Simulation summary

| Crystal | Space group | Case | expt. | Method | Remark | Formation energy per atom [eV atom⁻¹] |
|---|---|---|---|---|---|---|
| YCuAs2 | P4/nmm | - | - | DFT-PBE | doubtful: it includes the strain energy of another functional's geometry | -0.8 |
| Y2O3 | R-3c | - | Y2O3 (Ia-3): formation enthalpy -1907 kJ/mol, or -3.953 eV/atom (298 K) | SevenNet-0 (machine-learned potential) | - | -3.5 |
| CoNiGeSi | P21 | - | - | PET-OMat-S (machine-learned potential) | - | -0.3 |
| HfTaW2O8 | P-1 | - | - | DFT-PBE | doubtful: it includes the strain energy of another functional's geometry | -2.3 |
| ZnO | P42/mnm | - | ZnO (hexagonal, P63mc): formation enthalpy -348 kJ/mol (293 K) | DFT-PBEsol | - | -1.5 |
| Hf3S2Se2Te2 | C2/m | two-dimensional (2D) nanosheet, 1L | - | vdW-DF2 | doubtful: it includes the strain energy of another functional's geometry | -1.2 |
| Cs2LiGaCl6 | R-3m | - | - | MACE-MPA-0 (machine-learned potential) | - | -1.8 |
| Sn2SiGeSe8 | - | two-dimensional (2D) nanosheet | - | DFT-PBE | - | -0.3 |
| Li2Al2Si3GeO12 | P1 | - | - | PBEsol+D3 | doubtful: it includes the strain energy of another functional's geometry | -2.7 |
| Ni2GaBi | Pmn21 | - | - | MACE-MPA-0 (machine-learned potential) | - | -0.1 |
| Sb2Te3 | R-3m | two-dimensional (2D) nanosheet, 1L | - | PET-MAD-S 1.6+D3(BJ) (machine-learned potential) | - | -0.1 |
| CaZn3Cu2 | P6/mmm | - | - | revPBE | doubtful: it includes the strain energy of another functional's geometry | -0.2 |